Computed values

rock-salt AgCl (space group Fm-3m), started as P21/m; PBE; energy relative to the rock-salt phase: -0.01 meV atom⁻¹
AlSb (aluminum antimonide); PBEsol; energy relative to the rock-salt phase: -158.3 meV atom⁻¹